glassy Ni₅₇Ta₄₃ by DFT (r2SCAN) (remark: a learned potential made the glass) => harmonic heat capacity (100 K) 0.144 J/(g K), harmonic heat capacity (150 K) 0.180 J/(g K), harmonic heat capacity (200 K) 0.197 J/(g K), harmonic heat capacity (250 K) 0.206 J/(g K), harmonic heat capacity (300 K) 0.211 J/(g K), harmonic heat capacity (400 K) 0.217 J/(g K)
34.2Ta₂O₅·33.6BaO·22.8SiO₂·9.4ZrO₂ glass by r²SCAN+rVV10 (remark: a learned potential made the glass) => harmonic heat capacity (100 K) 0.151 J/(g K), harmonic heat capacity (150 K) 0.213 J/(g K), harmonic heat capacity (200 K) 0.261 J/(g K), harmonic heat capacity (250 K) 0.297 J/(g K), harmonic heat capacity (300 K) 0.325 J/(g K), harmonic heat capacity (400 K) 0.363 J/(g K)
amorphous C95B5 at 3.021 g/cm³ by r²SCAN+rVV10 (remark: a learned potential made the glass) => harmonic heat capacity (100 K) 0.0580 J/(g K), harmonic heat capacity (150 K) 0.169 J/(g K), harmonic heat capacity (200 K) 0.325 J/(g K), harmonic heat capacity (250 K) 0.501 J/(g K), harmonic heat capacity (300 K) 0.680 J/(g K), harmonic heat capacity (400 K) 1.00 J/(g K)
57Ta₂O₅·43Bi₂O₃ glass by r²SCAN+rVV10 (remark: a learned potential made the glass) => harmonic heat capacity (100 K) 0.128 J/(g K), harmonic heat capacity (150 K) 0.177 J/(g K), harmonic heat capacity (200 K) 0.214 J/(g K), harmonic heat capacity (250 K) 0.242 J/(g K), harmonic heat capacity (300 K) 0.262 J/(g K), harmonic heat capacity (400 K) 0.289 J/(g K)
Si₅₇C₈H₃₅ glass (at.%, 2.213 g/cc) by r²SCAN+rVV10 (remark: a learned potential made the glass; the alloy has partly unmixed) => harmonic heat capacity (500 K) 1.06 J/(g K), harmonic heat capacity (600 K) 1.12 J/(g K)
Si₇₃C₁₄H₁₃ glass (at.%, 2.281 g/cc) by r²SCAN+rVV10 (remark: a learned potential made the glass) => harmonic heat capacity (500 K) 0.941 J/(g K), harmonic heat capacity (600 K) 0.981 J/(g K)
amorphous Sn56Hf23Al21 oxide by r²SCAN+rVV10 (remark: a learned potential made the glass) => harmonic heat capacity (100 K) 0.146 J/(g K), harmonic heat capacity (150 K) 0.223 J/(g K), harmonic heat capacity (200 K) 0.285 J/(g K), harmonic heat capacity (250 K) 0.333 J/(g K), harmonic heat capacity (300 K) 0.369 J/(g K), harmonic heat capacity (400 K) 0.416 J/(g K)
glassy Zr₅₆Ti₃₃Si₁₁ by DFT (r2SCAN) (remark: a learned potential made the glass) => harmonic heat capacity (100 K) 0.227 J/(g K), harmonic heat capacity (150 K) 0.284 J/(g K), harmonic heat capacity (200 K) 0.312 J/(g K), harmonic heat capacity (250 K) 0.326 J/(g K), harmonic heat capacity (300 K) 0.335 J/(g K), harmonic heat capacity (400 K) 0.344 J/(g K)
71.3ZnO·9.8Ga₂O₃·13.8SiO₂·5.2In₂O₃ glass by r²SCAN+rVV10 (remark: a learned potential made the glass) => harmonic heat capacity (500 K) 0.580 J/(g K), harmonic heat capacity (600 K) 0.599 J/(g K)
amorphous Ni49Fe40Hf11 by DFT (r2SCAN) (remark: a learned potential made the glass) => harmonic heat capacity (500 K) 0.344 J/(g K), harmonic heat capacity (600 K) 0.346 J/(g K)
62.5Si₃N₄-37.5AlN glass (mol%) by r²SCAN+rVV10 (remark: a learned potential made the glass) => harmonic heat capacity (500 K) 0.959 J/(g K), harmonic heat capacity (600 K) 1.03 J/(g K)
Hf₀.₆₄Lu₀.₃₆O₀.₇₂₈N₀.₇₂₈ glass by r²SCAN+rVV10 (remark: a learned potential made the glass) => harmonic heat capacity (500 K) 0.278 J/(g K), harmonic heat capacity (600 K) 0.286 J/(g K)
amorphous Sb22Te65Se13 by r²SCAN+rVV10 (remark: a learned potential made the glass) => harmonic heat capacity (100 K) 0.175 J/(g K), harmonic heat capacity (150 K) 0.191 J/(g K), harmonic heat capacity (200 K) 0.198 J/(g K), harmonic heat capacity (250 K) 0.201 J/(g K), harmonic heat capacity (300 K) 0.203 J/(g K), harmonic heat capacity (400 K) 0.205 J/(g K)
75SiO₂·19Al₂O₃·6CaO glass by r²SCAN+rVV10 (remark: a learned potential made the glass) => harmonic heat capacity (100 K) 0.267 J/(g K), harmonic heat capacity (150 K) 0.421 J/(g K), harmonic heat capacity (200 K) 0.551 J/(g K), harmonic heat capacity (250 K) 0.659 J/(g K), harmonic heat capacity (300 K) 0.749 J/(g K), harmonic heat capacity (400 K) 0.884 J/(g K)
Ge₅Te₅₂Se₄₃ glass by r²SCAN+rVV10 (remark: a learned potential made the glass) => harmonic heat capacity (100 K) 0.190 J/(g K), harmonic heat capacity (150 K) 0.213 J/(g K), harmonic heat capacity (200 K) 0.224 J/(g K), harmonic heat capacity (250 K) 0.229 J/(g K), harmonic heat capacity (300 K) 0.232 J/(g K), harmonic heat capacity (400 K) 0.235 J/(g K)
Ge₁₇Sb₃₅Se₄₈ glass by r²SCAN+rVV10 (remark: a learned potential made the glass) => harmonic heat capacity (500 K) 0.265 J/(g K), harmonic heat capacity (600 K) 0.266 J/(g K)